rhombohedral Au3 Ga7 Yb1 in R3̄c, rhombohedral was studied in r2SCAN, where its average Bader charge of Yb equals 1.48 e, its average Bader charge of Au equals -1.19 e and its average Bader charge of Ga equals 0.30 e.